Calculated properties

Task: estimate the rev-vdW-DF2 result for the reaction cyclo[C(CH3)CH2CH2CHCH]* → MeCpH* + H* on Ru(0001) (MeCpH: 1-methylcyclopentadiene) (remark: this method missed its lab check).
Answer: activation barrier from the adsorbed reactant 0.38 eV

Q: What does optB88-vdW//rev-vdW-DF2 give for splitting of chemisorbed Mo(CH2CCH2) into a molybdenum adatom and adsorbed CH2CCH2 on Mo(111) (remark: the same calculation in rev-vdW-DF2 missed its lab check; the saddle has no imaginary mode on a rigid slab)?
A: The activation barrier from the adsorbed reactant is 0.64 eV.